According to r2SCAN, PtAu2Sn8 (space group C2/m) has an average QTAIM charge of Pt of -1.23 e, an average QTAIM charge of Au of -0.91 e and an average QTAIM charge of Sn of 0.38 e.
According to r²SCAN+rVV10, CsBaPaS4 (space group I4mm) has a CBM effective mass of 3.20 m_0.